{"compound": "SiO2(101) (α-cristobalite, 4.9 single silanols/nm²)", "system": "reaction O-W(NtBu)2(NMe2)* + H2O → O-W(NtBu)(NHtBu)(NMe2)(OH)* (addition across a double bond; following O-H* + W(NtBu)2(NMe2)2 → O-W(NtBu)2(NMe2)* + HNMe2; the grafted W is bonded to one O of the surface), 1.63 nm² surface cell", "method": "transition-state theory on RPBE//r2SCAN+rVV10", "remark": "not checked against measurements", "log10 of the barrier-crossing rate in s⁻¹ per vacant site from the gas phase at 100 °C and 1 Torr": -4.9, "log10 of the barrier-crossing rate in s⁻¹ per vacant site from the gas phase at 200 °C and 1 Torr": -3.5, "log10 of the barrier-crossing rate in s⁻¹ per vacant site from the gas phase at 300 °C and 1 Torr": -2.6, "log10 of the barrier-crossing rate in s⁻¹ per vacant site from the gas phase at 400 °C and 1 Torr": -1.9, "lg(k/s⁻¹) for passage over the barrier from the adsorbed state at 100 °C": 2.7, "lg(k/s⁻¹) for passage over the barrier from the adsorbed state at 200 °C": 4.7}
{"compound": "H-terminated Ge(001)-(2×1) except at the reaction site", "system": "reaction Si2Cl6(g) → SiCl3* + SiCl3* (dissociative adsorption) at the two atoms of one dimer (bare Ge and bare Ge), surface cell area 2.56 nm²", "method": "transition-state theory on r2SCAN+rVV10", "remark": "this method missed its lab check on barriers; a higher saddle may lie on the way; a lower path may exist; other bonds change too", "log10 r (r in s⁻¹ per free site), from the gas phase at 1 Torr and 300 °C": -3.7, "log10 r (r in s⁻¹ per free site), from the gas phase at 1 Torr and 400 °C": -3.1, "log10 r (r in s⁻¹ per free site), from the gas phase at 1 Torr and 500 °C": -2.7}